Computed values

## solid La(C9H15O2)3(phen) (C9H15O2 has SMILES CC(C)C(=O)C=C([O-])C(C)C), molecular crystal, space group P21/c, 4 formula units per primitive cell, hypothetical packing copied from the Dy analogue
r²SCAN+rVV10//rev-vdW-DF2 results
remark: the same calculation in rev-vdW-DF2 missed its lab check on differences between like compounds
E_sub (no ZPE or thermal corrections): 206.1 kJ/mol
approximate solid-to-gas enthalpy change at 298 K (static energy change − 2RT): 201.1 kJ/mol

## amorphous In-Zn mixed oxide with a molar In-to-Zn ratio of 1:1, O atom (bonded to 2 In and 2 Zn; 2.90 Å from the defect) at an O vacancy (charge 0; the missing O was bonded to 3 In and 1 Zn; nearest metals Zn at 1.6 Å, In at 2.0 Å, In at 2.0 Å, In at 2.9 Å and In at 3.1 Å)
HSE06 on r²SCAN geometries results
remark: such values missed their lab check; a learned potential made the glass
C_Q (e²qQ/h) of ¹⁷O: 2.35 MHz

## β-Si3N4(0001) with 6.0 NH2/nm² and 6.0 NH/nm², band of the N-C stretch of CH2 bonded to C and N (mixed with the rock of CH3 bonded to C; C-C stretch of CH3 bonded to C; one mode per cell) at the reacting site after the step N-Hf(NH2)(NEtMe)2* + NH3 → N-Hf(NH2)2(NEtMe)* + HNEtMe (earlier: Hf(NEtMe)4 binds at N-H and loses NEtMe as HNEtMe, then NH3 replaces the grafted group's NEtMe with NH2, releasing HNEtMe), 1.5 nm² cell
r²SCAN+rVV10 results
remark: such values missed their lab check in r2SCAN+rVV10; the product may have lower forms
harmonic vibrational frequency: 899 cm-1
harmonic band position after H → D exchange: 730 cm-1

## aqueous [Ti(C6H13NO3)(OH)2] complex, octahedral, singlet, ligand bound by 2 alcohol O, 1 alcohol OH and 1 amine N, protonated at coordinated alcohol O; ligand, in any protonation state: triethanolamine
B3LYP-D4/C-PCM with 12 explicit outer waters results
average Ti–O_alc distance: 1.914 Å
average Ti–N(amino) bond distance: 2.301 Å
mean Ti–OH bond length (ligand alcohol OH): 2.339 Å
average Ti–OH bond length: 1.843 Å
total number of HBs donated to the outer solvating waters: 3
no. of H-bonds accepted from outer H₂O: 5

## monoclinic ZrO2, Sr-C pair (Sr(Zr)–C(O)), charge +1, spin 1/2, on the O site with 3 Zr at a mean 2.09 Å, about C1 symmetry, nucleus: Sr with 6 O at 2.31 to 2.44 Å and 1 C at 2.54 Å, part of the defect, 2.54 Å from the atom with the most spin
PBEsol on HSE06 geometries results
remark: this charge is never the stable one; the isotropic part lacks core polarization
isotropic ⁸⁷Sr hyperfine coupling constant: 1.97 MHz
⁸⁷Sr anisotropic hyperfine coupling b (A∥ = a + 2b): -0.92 MHz

## BN cluster model B(NH2)2–NHB(NH2)2 undergoing B–N bond cleavage by H3PO4 (aq), 3 further explicit waters, etchant at 1 mol/L, associative path
ωB97M-V/SMD//B3LYP-D4 results
remark: this method missed its lab check; probably overstates the barrier, as another protonated group would leave first
free energy of activation ΔG_act (25 °C, max. rise from reactants or any prior minimum): 49.2 kJ/mol
log10 k (Eyring, per bond, k in s⁻¹, 25 °C, 1 M etchant): 4.2

## the reaction Mo(CH2CHCH2)Cp(CO)2* → Mo(cyclo[CCHCHCHCH])(CH2CHCH2)(CO)2* + H* on Mo(110) precovered with 9.1 NH per nm², 1.75 nm² cell
optB88-vdW//rev-vdW-DF2 results
remark: the same calculation in rev-vdW-DF2 missed its lab check on clean surfaces' barriers; the layer has a lower arrangement that the search missed; the barrier may be too high, as the path starts above the reactants' lowest state; the layer rearranges into a higher form than its reference, and a lower one may exist
reaction barrier measured from the adsorbed reactant: 2.56 eV
apparent activation energy relative to the gas-phase reactant: -0.14 eV
ΔΔE_TS (covered − clean, each vs. gas phase): 3.67 eV

## bulk crystalline MnCl2 (R-3m), etch reaction MnCl2(s) + 2 NH3(g) → Mn(NH2)2(g) + 2 HCl(g)
rev-vdW-DF2//r²SCAN+rVV10 results
remark: only r2SCAN+rVV10 has a lab check's verdict
overall reaction energy per removed atom: 4.38 eV

## cubic Sc2O3 (Ia-3), interstitial Ta atom
DD-RSH-CAM results
remark: a lower state may be missing; spin-orbit coupling matters here, and is left out; less sure for a partly filled d or f shell; an unsure finite-size correction; the host's gap may be too wide; this method missed its lab check
(5+/4+) thermodynamic transition level above the valence band edge: 3.57 eV
(5+/4+) thermodynamic transition level below the conduction band edge: 3.71 eV

## amorphous In-Ga-Zn oxide (In:Ga:Zn = 1:1:2), O atom (bonded to 1 In, 1 Ga and 1 Zn; 2.78 Å from the defect) at an O vacancy with one H 3.4 Å away (charge -1; as H on metal; the missing O was bonded to 1 Ga and 3 Zn; the metals nearest to the vacant site are Zn at 1.5 Å, Ga at 1.6 Å, Zn at 2.8 Å, Zn at 3.3 Å and Zn at 3.4 Å)
HSE06 on r²SCAN geometries results
remark: such values missed their lab check; a learned potential made the glass; metals trap two of the electrons, and in HSE06 such forms are almost never as stable as charge +1
C_Q (e²qQ/h) of ¹⁷O: 4.57 MHz

## a regular O atom near the interface of amorphous SiO2 on β-Ga2O3(-201), 5.7 Å into the amorphous SiO2 from interface 1, total charge +1, reaction: O-H → H on another O, sought towards the channel's middle
HISS results
remark: one path at one site in one model; not checked against measurements
forward activation energy: 1.29 eV
reverse activation energy: 1.11 eV
total-energy change from initial to final state: 0.18 eV

## Al–O bond rupture upon OH⁻ attack on the Al-silicate model compound Al(OH)2(H2O)-OSi(OH)3 in aqueous media, 3 further explicit waters, etchant at 1 mol/L, hydrolysis
r²SCAN-D4/SMD//B3LYP-D4 results
remark: this method missed its lab check; the change with temperature is unreliable; the metal has fewer neighbors than in many solids, so may react far more easily than its film; the metal may hold too few waters; ωB97M-V's barriers on metals are below measured ones; forms with a further bridge, which can be much lower, were left out
log10 k (Eyring, per bond, k in s⁻¹, 80 °C, 1 M etchant): 4.8

## amorphous In-Zn mixed oxide with a molar In-to-Zn ratio of 1:3, O atom (bonded to 1 In and 3 Zn at 1.96 to 2.18 Å), defect-free, quenched sample 7
r²SCAN results
remark: such values missed their lab check; a learned potential made the glass
C_Q (e²qQ/h) of ¹⁷O: -2.20 MHz
electric field gradient asymmetry parameter: 0.84

## gaseous InCl2(NC4H8), name: dichloro(pyrrolidino)indium
CCSD(T)//ωB97X-D3(BJ) results
remark: not checked against measurements; the ion is at best metastable
IP_ad: 7.86 eV

## Ta at the Σ13 (510)[001] symmetric tilt grain boundary in fcc Cu, one solute atom per 0.98 nm²
PBEsol results
remark: only its sign in r2SCAN was checked against measurements
Δ(2γ_int) per solute atom in the Rice-Wang model, solute at its most stable site on either fracture surface (negative = embrittling): 0.76 eV

## cristobalite-like GeSe2 (I-42d), interstitial Mo atom
r²SCAN+rVV10 with HSE06 band edges results
remark: a lower state may be missing; less sure for a partly filled d or f shell
(2+/+) thermodynamic transition level above the valence band edge: 1.02 eV
(2+/+) thermodynamic transition level below the conduction band edge: 1.35 eV
(+/0) thermodynamic transition level above the valence band edge: 1.34 eV
(+/0) thermodynamic transition level below the conduction band edge: 1.04 eV
(0/2-) thermodynamic transition level above the valence band edge: 1.73 eV
(0/2-) thermodynamic transition level below the conduction band edge: 0.65 eV

## a-InGaZnO (In:Ga:Zn = 1:4:1), In atom (bonded to 5 O; 2.67 Å from the defect) at interstitial H (charge +1; as a hydroxyl; nearest metals Zn at 2.4 Å, Ga at 2.5 Å, Ga at 2.5 Å, In at 2.7 Å and In at 2.8 Å)
HSE06 on r²SCAN geometries results
remark: such values missed their lab check, which had only other elements; a learned potential made the glass
nuclear quadrupole interaction constant C_Q(¹¹⁵In): -94 MHz

## AlH2(hfac) adsorbed on Al/Cu-terminated θ-CuAl2(101), hfac: hexafluoroacetylacetonate
rev-vdW-DF2 results
shortest interfacial Al–Cu bond, adsorbate Al to surface Cu: 2.47 Å
shortest Al(adsorbate)–Al(surface) bond length: 3.05 Å
shortest interfacial H–Cu bond, adsorbate H to surface Cu: 1.60 Å
shortest interfacial O–Al bond, adsorbate O to surface Al: 1.96 Å
shortest interfacial C–Al bond, adsorbate C to surface Al: 2.15 Å
longest Al-H bond length in the adsorbate: 1.80 Å

## ligand redistribution AlF3(g) + In(CH3)3(g) → Al(CH3)F2(g) + In(CH3)2F(g)
ωB97X-D3(BJ) results
Al–F bond distance (reacting bond, first reactant): 1.64 Å
Al–F Mayer bond order in the first reactant (reacting bond): 1.15
Hirshfeld partial charge on the Al atom of the first reactant: 0.86 e
length of the reacting In–C bond in the second reactant: 2.15 Å
Mayer bond index for the In-C bond that reacts in the second reactant: 1.03
charge on the indium centre in the second reactant by Hirshfeld partitioning: 0.60 e

## Cd-doped 3C-SiC (F-43m) with 6.25% of the Si sites substituted (3.0×10²¹ cm⁻³), periodic array of neutral dopants, at the undoped r2SCAN lattice, no spin-orbit coupling
TASK on r²SCAN geometries results
remark: not checked against measurements; its carriers are neither clearly free nor bound; the valence band edge is ill-defined
shift due to doping of the lowest-energy majority-spin level arising from the splitting of the valence band maximum (VBM): -0.644 eV
share of the majority-spin VBM spectral weight carried by the lowest split level: 37 %
doping-induced valence-band-edge shift ΔE_v for the second-lowest split component (majority spin): 0.294 eV
spectral weight of the second-lowest VBM-derived level (majority spin): 52 %

## breaking of the Si-N bond in a cluster model of SiCN, SiF3-NHSi(CH3)3, on reaction with OH⁻ in the aqueous phase, 3 further explicit waters, etchant at 1 mol/L, associative path
PBE0-D3(BJ)/SMD//B3LYP-D4 results
remark: this method missed its lab check; in ωB97M-V/SMD it lies below a neighboring minimum, so is no barrier from that side
Gibbs free energy of TS3 (H transfer) relative to the separated reactants at 25 °C: -20.6 kJ/mol

## outward diffusion of N at the Co/Si-terminated CoSi(100) surface, 1.3 N atoms/nm², from its most stable site 2.15 to 4.3 Å deep to that up to 2.15 Å deep
BEEF-vdW + harmonic transition-state theory on rescaled rev-vdW-DF2 geometries and vibrations results
remark: not checked against measurements; a lower route may have been missed
base-10 logarithm of the rate constant in s⁻¹ at 200 °C: 2.6
base-10 logarithm of the rate constant in s⁻¹ at 300 °C: 4.4
base-10 logarithm of the rate constant in s⁻¹ at 400 °C: 5.7

## hexagonal La2O3 (P-3m1), Si on La's site next to interstitial H, charge 0, Cs symmetry, local vibrational mode: the highest of 7
RPBE at r²SCAN's lattice results
harmonic wavenumber for a supercell of 70 lattice sites with single-k-point sampling: 1066 cm-1

## a-InGaZnO (In:Ga:Zn = 2:3:1), metal with a share of the trapped electrons at interstitial H (charge -1; with two electrons trapped on metals)
r²SCAN ΔSCF results
remark: not checked against measurements; a learned potential made the glass; without the cell's charged background, about 0.2 eV higher per unit of positive charge; some sites may ionize in a larger cell; some sites aren't minima in HSE06; some sites include a lasting rearrangement of the glass; most sites are probably less stable than at charge +1
avg. ΔBE(In 3d) (33 In sites, vs. mean In BE of the defect-free film): -0.50 eV
min. ΔBE(In 3d) (33 In sites, vs. mean In BE of the defect-free film): -1.33 eV
In 3d binding energy minus its mean over In atoms in the defect-free film, highest of 33 sites where the atom in question is In: -0.01 eV
mean In 3d binding energy of the 7 sites bound to 3 O minus that of all In atoms in the defect-free film: -0.41 eV
mean In 3d binding energy of the 22 sites bound to 4 O minus that of all In atoms in the defect-free film: -0.53 eV
mean In 3d binding energy of the 4 sites bound to 5 O minus that of all In atoms in the defect-free film: -0.46 eV

## (101) surface of α-cristobalite SiO2 with 4.9 Q³ silanols/nm², band of the O-H stretch of OH bonded to Si (one mode per cell) at the reacting site before the step O-MoOCl3* + NH3 → O-MoOCl2(NH2)* + HCl (earlier: MoOCl4 binds at O-H and loses Cl as HCl), 1.6 nm² cell
r²SCAN+rVV10 results
remark: not checked against measurements
infrared intensity I_⊥ (per cell, field perpendicular to the surface plane): 9.6 km/mol

## uncoated rutile-phase SnO2(110), ordered monolayer of the phosphonic acid C11H25O4P (R-PO(OH)2 → RPO3H* + H*, R = 11-hydroxyundecyl, H* on a surface anion), 2.33 molecules per nm², 1 per cell
rev-vdW-DF2 results
remark: this kind of calculation missed its lab check; sensitive to the slab's thickness; protons moved, so the layer isn't quite the equation's product
z_max(molecules) − z_max(uncoated surface), excluding H atoms: 8.0 Å

## polar Pca2_1 Hf0.5Zr0.5O2(001) slab between the O faces of two IrO2(100) electrodes shorted together, 8 cation planes thick, ordered alloy, rutile IrO2 strained to fit the film, abrupt single-domain model, polarization counted from cubic fluorite, with 1/2 N added for each outermost cation at its top interface, polarized toward the top interface
r²SCAN+rVV10 results
remark: not checked against measurements
out-of-plane electric field in the film (negative when opposite to the polarization): -4.6 MV/cm

## bare, unpassivated (10-10) AlN, N atom (bonded to N and O) of intact adsorbed N2O, coverage 1.08 per nm²
r²SCAN on r²SCAN+rVV10 geometries results
Bader atomic charge q(N) in the electronic ground state: 0.17 e

## W2C (P-31m), Cl trapped at a vacancy of C, the lowest of the inequivalent C sites, Cl next to 6 W and 7 C
r²SCAN results
lowest of the three local vibrational mode energies of Cl (host atoms fixed): 31 meV
second-lowest of the three local vibrational mode energies of Cl (host atoms fixed): 39 meV
highest Cl vibrational frequency ħω in the rigid-lattice approximation: 39 meV

## hexagonal GeO2, Si-Si pair (Si(Ge)–Si(Ge)), charge 0, C1 symmetry, local vibrational mode: the 2nd highest of 16
r²SCAN results
fraction of the mode's kinetic energy on an O atom 1.63 Å from the defect's Si (largest fraction among 4 such atoms): 0.19
fraction of the mode's kinetic energy on an O atom 1.62 Å from the defect's Si (larger fraction of 2 such atoms): 0.17
fraction of the mode's kinetic energy on an O atom 1.62 Å from the defect's Si (smaller fraction of 2 such atoms): 0.15
fractional contribution to the mode's kinetic energy from the 2nd largest contributor of 4 oxygen atoms 1.63 Å from the defect's silicon: 0.11
kinetic energy distribution (KED) fraction for the 3rd most contributing of 4 O atoms located 1.63 Å from the defect Si: 0.11
4th largest fractional contribution to the kinetic energy of the mode among the 4 oxygen atoms 1.63 Å from the defect's silicon atom: 0.10

## a-InGaZnO (In:Ga:Zn = 1:3:6), O atom (of a hydroxyl; neighbours Zn at 1.94 Å (which has 5 O), In at 2.19 Å (4 O), Ga at 2.32 Å (5 O); H at 0.988 Å; 0.99 Å from the defect) at interstitial H (charge -1; as a hydroxyl; nearest metals Zn at 2.4 Å, Zn at 2.4 Å, Ga at 2.6 Å, In at 2.7 Å and Ga at 3.0 Å)
r²SCAN results
remark: not checked against measurements; a learned potential made the glass; metals trap two of the electrons, and in HSE06 such forms are almost never as stable as charge +1; includes a lasting rearrangement of the glass; without the cell's charged background, about 0.2 eV higher per unit of positive charge; with the core hole its sign may differ
O 1s binding energy shift in the initial-state approximation, relative to the O mean in the pristine film: -0.09 eV
O 1s binding energy shift in the initial-state approximation, relative to the same atom without the defect: 0.28 eV

## N monovacancy near the interface of h-BN-capped monolayer WSe2, 1.9 Å into the h-BN from interface 1
r²SCAN+rVV10 results
remark: one site in one model; one charge is only metastable; includes a wider rearrangement of the stack; the same calculation in HSE06 missed its lab check
Fermi level at the +1/0 charge-state crossover, relative to the monolayer WSe2 VBM: 1.44 eV